Calculated properties

According to r2SCAN meta-GGA, InBiSb₂O₈ in I4̄, No. 82 has a ΔHf of -1.51 eV/atom.
At the r²SCAN-L level, A15 Ta₃Sn shows a ΔHf of -0.02 eV/atom.
According to r²SCAN+D3(BJ), ordered Ag₂Te₀.₅Se₂.₅ in I4/m, No. 87 (remark: doubtful: it includes the strain energy of another functional's geometry) has a ΔHf of -0.08 eV/atom.
At the HSE06 hybrid DFT level, SnBe₃S₃Se in Pmm2, No. 25 shows a ΔHf of -0.72 eV/atom.
According to GGA-PBEsol, CoNiW2P4 in P-3m1 has a ΔHf of -0.60 eV/atom.
At the RPA@r²SCAN level, Au₂InBi in Pmmm, No. 47 (remark: doubtful: it includes the strain energy of another functional's geometry) shows a ΔHf of -0.03 eV/atom.
At the GGA-PBEsol level, Ba₂TaO₄ in I4/mmm, No. 139 shows a ΔHf of -2.89 eV/atom.
At the HSE06 hybrid DFT level, ZnAlSbSe in R3m, No. 160 shows a ΔHf of -0.55 eV/atom.